TASK run on a Ga dangling bond (backed by three N) with added S near the interface of Si3N4 on the polar faces of GaN, 0.6 Å into the GaN from interface 1, the Ga face, (0001), of GaN against Si3N4 (remark: one site in one model; a lower structure may be missing; the passivant also bonds to other atoms; its rebonding leaves an atom further out short of a bond; the same calculation in HSE06 missed its lab check) finished: Et − Ev (+1/-1), GaN = 1.18 eV